DFT results

We ran TM on a neutral vacancy on the oxygen sublattice (site 2 of 2) in monoclinic Mg5NiO6 in C2/m (36-atom cell, from the pure elements) (remark: doubtful: it includes the strain energy of another functional's geometry) and found that its formation energy is 6.08 eV.

We ran HSE on a neutral vacancy on the antimony sublattice in monoclinic InAu2Sb in Pm (32-atom cell, from the pure elements) (remark: doubtful: it includes the strain energy of another functional's geometry) and found that its formation energy is 0.75 eV.

We ran r²SCAN+SOC on a neutral vacancy on the calcium sublattice in tetragonal Ca2Pt3CuAl4 in P-4m2 (30-atom cell, from the pure elements) (remark: doubtful: it includes the strain energy of another functional's geometry) and found that its formation energy is 3.33 eV.

We ran GGA-PBEsol on a neutral Cu-on-Al antisite (next to 6 Al and 6 Cu) in NiCu2Al2 in R3m (35-atom cell, from the pure elements) and found that its formation energy is -0.23 eV.

When a neutral interstitial hydrogen atom in 2H-tin disulfide (27-atom cell, S-rich) is calculated with SevenNet-0+D3(BJ) (machine-learned potential), the formation energy is -0.06 eV.

We ran BEEF-vdW on a neutral vacancy on the rubidium sublattice in rhombohedral CsRbSn2O3 in R-3m (28-atom cell, from the pure elements) (remark: doubtful: it includes the strain energy of another functional's geometry) and found that its formation energy is 2.48 eV.

We ran PET-OMat-S (machine-learned potential) on a neutral S vacancy (next to 5 Cd and 1 Zn) in Cd7ZnS8 in Imm2 (32-atom cell, from the pure elements) and found that its formation energy is 1.61 eV.

When a neutral vacancy on the germanium sublattice (next to 4 Ge) in hexagonal SnGe2C in P-6m2 (32-atom cell, from the pure elements) is calculated with GGA-PBEsol, the formation energy is 0.98 eV.

We ran GGA-PBEsol on a neutral vacancy on the magnesium sublattice in tetragonal MgNbGa2 in P4/mmm (32-atom cell, from the pure elements) and found that its formation energy is 0.54 eV.

We ran N12 on a neutral Cu vacancy in MgCu2GeSe4 in I-42m (32-atom cell, from the pure elements) and found that its formation energy is 0.53 eV.

We ran r²SCAN+rVV10 on a neutral interstitial nitrogen atom in trigonal Sr2Cu3Al6 in P31m (33-atom cell, from the pure elements) and found that its formation energy is -1.36 eV.

We ran r²SCAN+SOC on a neutral Ga vacancy in Sc4Rh2PtGa in R-3m (32-atom cell, from the pure elements) and found that its formation energy is 1.30 eV.